First-principles data

Compound & Space group & Case & Functional & Result & expt. \\
\hline
GaAl$_{2}$AsSb$_{2}$ & I$\bar{4}$m2, #119 & (100) surface, 6.4 Å thick film & TASK & CBM depth below vacuum 4.5 eV & - \\
ScSeS & C2/m & (001) surface, 20.2 Å film & PBEsol & ionization energy 5.0 eV & - \\
Sr$_{2}$Pt$_{3}$GaSi$_{4}$ & P$\bar{4}$m2, #115 & neutral Ga antisite on the Si site (site 2 of 3), 30-atom simulation cell & r2SCAN & mean outward displacement of first-shell atoms from the defect site 0.073 Å; maximum host-atom displacement 0.073 Å & - \\
Ba$_{2}$CaFeO$_{6}$ & Fm$\bar{3}$m, #225 & (110) surface, 11.5 Å thick film & r2SCAN & DOS within ~0.2 eV of E$_{F}$ 0.327 states/eV per atom; spin polarisation of the electronic states near the Fermi level -99.71 %; maximum local spin moment 2.479 μB & - \\
Sc$_{7}$Si$_{2}$Te$_{2}$ & Imm2, #44 & P atom occupying a Te lattice site (7-fold site), 1 out of 6 & PBEsol & ΔE$_{sub}$ -0.4 eV & - \\
SrPt2CuSi2 & P-3m1 & (10-10) surface, 14.4 Å film & PBEsol & calculated E$_{gap}$ 0.0 eV & - \\
scheelite-type hafnium germanate & - & Ba atom occupying a Hf lattice site, 1 out of 4 & MS1 & total magnetic moment per cell 2 μB; maximum local spin moment 0.275 μB & - \\
Cu2CdGeSe4 & Pmn21 & (010) surface, 13.7 Å film & HSE06 & calculated lowest direct bandgap 1.017 eV & bulk Cu2CdGeSe4 (orthorhombic, Pmn21): band gap = 1.2 eV \\
beryllium diphosphide & C2/c, #15 & - & r2SCAN & formation energy from the elements -0.4 eV/atom & - \\
PtNi$_{5}$Al$_{6}$ & P4/mmm, #123 & - & r2SCAN & lattice constant a 2.876 Å; unit-cell edge length c 17.67 Å & - \\
In$_{5}$Ga$_{2}$P$_{5}$As$_{2}$ & Imm2, #44 & Si atom occupying an As lattice site (next to 4 In), 1 out of 4 & PBEsol & calculated widest DOS gap near the Fermi level E$_{F}$ 0.221 eV; calculated E$_{LUMO}$ − E$_{HOMO}$ 0.000 eV & - \\
Ca$_{3}$PdCu & P2$_{1}$/m, #11 & (010) surface, 4.2 Å thick film & optB88-vdW & work function φ 2.0 eV & - \\